First-principles data

1. Ni5Pt (Amm2): r²SCAN net spin moment 0.69 Bohr magnetons per atom
2. Te<sub>8</sub>TiV<sub>3</sub> (R-3m): r2SCAN+rVV10 net spin moment 0.35 Bohr magnetons per atom
3. CrZn<sub>8</sub> (I4/mmm): r²SCAN net spin moment 0.40 Bohr magnetons per atom
4. O<sub>6</sub>Ti<sub>2</sub>W (C2/m): r2SCAN+U net spin moment 0.22 Bohr magnetons per atom
5. Br<sub>3</sub>I<sub>3</sub>Ru<sub>2</sub> (Pm): r2SCAN+rVV10 net spin moment 0.00 Bohr magnetons per atom
6. Nb<sub>3</sub>O<sub>24</sub>P<sub>6</sub>Te (R3): r²SCAN net spin moment 0.03 Bohr magnetons per atom
7. AgCl<sub>6</sub>RbTl (C2): r2SCAN+rVV10 net spin moment 0.00 Bohr magnetons per atom
8. RbCeTeCl₂ (Cmcm): r2SCAN+rVV10 net spin moment 0.00 Bohr magnetons per atom